Simulation summary

α-cristobalite SiO2(101) with a single-silanol density of 4.9 nm⁻², band of the bend of OH bonded to Al and Si (one mode per cell) at the reacting site after the step O-SiMe3* + Al2Me6 → O-Al2Me5* + SiMe4 (earlier: SiMe3(NMe2) binds at O-H and loses NMe2 as HNMe2), 1.6 nm² supercell | GGA-PBEsol (remark: such values missed their lab check in r2SCAN+rVV10; the product may have lower forms) | harmonic wavenumber: 1032 cm⁻¹